| Formula | Space group | Case | Functional | Result |
|---|---|---|---|---|
| RbAgCdTe2 | Pnma | (210) surface | r2SCAN+rVV10 | surface formation energy 0.41 J m⁻² |
| Mg3InGaSn3Sb8 | P-4 | - | r²SCAN | ΔH_f -0.21 eV/atom |
| Zr3B3N | R3m | - | r²SCAN | crystallographic density D_x 6.43 g/cm^3; energy above the convex hull of competing phases 30 meV per atom; atomisation energy per atom 7.01 eV/atom; D(E_F) 0.31 per eV per atom |
| Sr2Te5Cl2 | P-4m2 | - | r²SCAN | energy width ΔE of the transparent range above the lowest plasmon resonance 0.00 eV; photon-energy span of the hyperbolic band 2.59 eV; CIE 1976 a,b chroma 4; lightness L* 87; a* (+ red, − green) -1; b* component in CIE L*a*b* color space 3 |